Simulation summary

crystal	symmetry	case	method	result
Be2Cu4SiGeSe8	Imm2	-	r2SCAN meta-GGA	D(E) averaged from about 0.4 eV below to about 0.4 eV above E$_{F}$ 0.251 states/eV per atom; excess enthalpy over a mechanical mixture of Amm2 BeCu$_{2}$SiSe$_{4}$ and Amm2 BeCu$_{2}$GeSe$_{4}$ -1.222 meV atom⁻¹
Sc2Pt3Sn	P-3m1	-	r²SCAN+SOC	D(E) averaged from about 0.4 eV below to about 0.4 eV above E$_{F}$ 0.475 states/eV per atom
HfW$_{3}$N$_{2}$	P4mm, no. 99	-	optB88-vdW	D(E) averaged from about 0.4 eV below to about 0.4 eV above E$_{F}$ 0.335 states/eV per atom
Nb$_{3}$Se$_{4}$	P6$_{3}$/m, no. 176	Br on the Se site (6-fold site), 1 in 24	SOGGA11	D(E) averaged from about 0.4 eV below to about 0.4 eV above E$_{F}$ 0.425 states/eV per atom
MgAu$_{5}$Al	P4/mmm, no. 123	neutral Mg vacancy, 28-atom cell	OFR2	D(E) averaged from about 0.4 eV below to about 0.4 eV above E$_{F}$ 0.313 states/eV per atom
Fe$_{4}$CoNi$_{15}$	P4/mmm, no. 123	Al on the Fe site (site 1 of 2), 25% Al	DFT-LDA	D(E) averaged from about 0.4 eV below to about 0.4 eV above E$_{F}$ 1.076 states/eV per atom; spin polarization ratio near the Fermi energy -53.82 %; M$_{tot}$ per cell 17.94 μB; maximum atom-resolved spin moment 2.757 μB
Sr2CaPd4In3	P-4m2	-	OFR2	D(E) averaged from about 0.4 eV below to about 0.4 eV above E$_{F}$ 0.546 states/eV per atom
Ba2PtInO6	Fm-3m	N substituting for O, 1 in 24	r²SCAN+D3(BJ)-ATM	D(E) averaged from about 0.4 eV below to about 0.4 eV above E$_{F}$ 0.542 states/eV per atom
cubic perovskite SrFeO$_{3}$	-	Zr on the Sr site, 1 in 7	r2SCAN meta-GGA	D(E) averaged from about 0.4 eV below to about 0.4 eV above E$_{F}$ 0.205 states/eV per atom; spin polarization ratio near the Fermi energy 0.35 %; M$_{tot}$ per cell 29.19 μB; maximum atom-resolved spin moment 3.544 μB
Sn$_{4}$S$_{3}$Se$_{3}$Te$_{2}$	Pm, no. 6	P on the S site (site 3 of 3), 1 in 6	HSE12s	D(E) averaged from about 0.4 eV below to about 0.4 eV above E$_{F}$ 0.150 states/eV per atom
La5Ru2Zn	Fmmm	Ba substituting for La (3-fold site), 1 in 20	HISS	D(E) averaged from about 0.4 eV below to about 0.4 eV above E$_{F}$ 0.707 states/eV per atom
Fe3Ge	Pm-3m	Ni substituting for Fe, 1 in 24	GGA-PBEsol	D(E) averaged from about 0.4 eV below to about 0.4 eV above E$_{F}$ 0.906 states/eV per atom; spin polarization ratio near the Fermi energy -50.67 %; M$_{tot}$ per cell 47.78 μB; maximum atom-resolved spin moment 2.164 μB
palladosilicide (Pd$_{2}$Si)	-	-	optB86b-vdW	D(E) averaged from about 0.4 eV below to about 0.4 eV above E$_{F}$ 0.224 states/eV per atom
CaPdRhGe$_{2}$	I$\bar{4}$m2, no. 119	neutral Ca self-interstitial, 25-atom cell	mBEEF	D(E) averaged from about 0.4 eV below to about 0.4 eV above E$_{F}$ 0.420 states/eV per atom
rock-salt InP	Fm-3m	Fe substituting for In, 25% Fe	rSCAN	D(E) averaged from about 0.4 eV below to about 0.4 eV above E$_{F}$ 0.498 states/eV per atom; spin polarization ratio near the Fermi energy -10.60 %; M$_{tot}$ per cell 3.505 μB; maximum atom-resolved spin moment 3.201 μB
LaScGa$_{2}$	P4/mmm, no. 123	Li on the Ga site, 5% Li	GGA-PBEsol	D(E) averaged from about 0.4 eV below to about 0.4 eV above E$_{F}$ 0.647 states/eV per atom
Hf$_{4}$ZnInC$_{2}$	P$\bar{6}$m2, no. 187	Ge on the In site, 1 in 4	GGA-PBEsol	D(E) averaged from about 0.4 eV below to about 0.4 eV above E$_{F}$ 0.470 states/eV per atom
Ba$_{6}$PdN	C2/m, no. 12	-	r2SCAN meta-GGA	D(E) averaged from about 0.4 eV below to about 0.4 eV above E$_{F}$ 0.957 states/eV per atom
Ti4Co3	R-3	Hf substituting for Ti (next to 7 Co and 7 Ti), 1 in 16	GGA-PBEsol	D(E) averaged from about 0.4 eV below to about 0.4 eV above E$_{F}$ 1.176 states/eV per atom; spin polarization ratio near the Fermi energy 5.87 %; M$_{tot}$ per cell 4.61 μB; maximum atom-resolved spin moment 0.471 μB
Ti$_{2}$TaCo$_{7}$Pt$_{2}$	P2/m, no. 10	Cu on the Co site (next to 8 Co, 2 Ta and 2 Ti), 1 in 14	r2SCAN meta-GGA	D(E) averaged from about 0.4 eV below to about 0.4 eV above E$_{F}$ 0.552 states/eV per atom; spin polarization ratio near the Fermi energy -79.16 %; M$_{tot}$ per cell 9.122 μB; maximum atom-resolved spin moment 1.353 μB
Ca$_{5}$GaGe$_{2}$	I4/mcm, no. 140	Si on the Ge site, 1 in 8	GGA-PBEsol	D(E) averaged from about 0.4 eV below to about 0.4 eV above E$_{F}$ 0.647 states/eV per atom
YZnRhGe$_{2}$	I$\bar{4}$m2, no. 119	neutral Zn vacancy, 25-atom cell	GGA-PBEsol	D(E) averaged from about 0.4 eV below to about 0.4 eV above E$_{F}$ 0.528 states/eV per atom
YTaN$_{2}$	R$\bar{3}$m, no. 166	La on the Y site, 1 in 7	OFR2	D(E) averaged from about 0.4 eV below to about 0.4 eV above E$_{F}$ 0.340 states/eV per atom
Sc$_{2}$MnPd$_{9}$	P4/mmm, no. 123	neutral Mn on the Pd site (site 1 of 4), 24-atom cell	MGGAC	D(E) averaged from about 0.4 eV below to about 0.4 eV above E$_{F}$ 0.501 states/eV per atom; spin polarization ratio near the Fermi energy 0.72 %; M$_{tot}$ per cell 14.29 μB; maximum atom-resolved spin moment 4.225 μB
YCu$_{3}$Al$_{2}$	Cmcm, no. 63	neutral Al on the Y site, 24-atom cell	DFT-LDA	D(E) averaged from about 0.4 eV below to about 0.4 eV above E$_{F}$ 0.440 states/eV per atom
V$_{2}$W	I4/mmm, no. 139	neutral O interstitial, 27-atom cell	HISS	D(E) averaged from about 0.4 eV below to about 0.4 eV above E$_{F}$ 0.703 states/eV per atom
Ti8C3N4	C2/m	-	HISS	D(E) averaged from about 0.4 eV below to about 0.4 eV above E$_{F}$ 0.231 states/eV per atom
zeta′-Au$_{5}$Sn	-	Rh on the Sn site, 25% Rh	r2SCAN meta-GGA	D(E) averaged from about 0.4 eV below to about 0.4 eV above E$_{F}$ 0.366 states/eV per atom
Y$_{3}$PtGa$_{3}$	P$\bar{1}$, no. 2	-	HSE06 hybrid DFT	D(E) averaged from about 0.4 eV below to about 0.4 eV above E$_{F}$ 0.450 states/eV per atom
CoNi$_{3}$Al$_{4}$	Pmmm, no. 47	Sn on the Al site (next to 4 Co and 4 Ni), 1 in 16	HSE12s	D(E) averaged from about 0.4 eV below to about 0.4 eV above E$_{F}$ 0.163 states/eV per atom; spin polarization ratio near the Fermi energy 12.48 %; M$_{tot}$ per cell 10.33 μB; maximum atom-resolved spin moment 1.639 μB
CaCuSb	P6$_{3}$/mmc, no. 194	neutral Cu vacancy, 24-atom cell	GGA-PBEsol	D(E) averaged from about 0.4 eV below to about 0.4 eV above E$_{F}$ 0.190 states/eV per atom
cubic Mo$_{4}$GaS$_{8}$	-	W on the Mo site, 25% W	optB88-vdW	D(E) averaged from about 0.4 eV below to about 0.4 eV above E$_{F}$ 0.530 states/eV per atom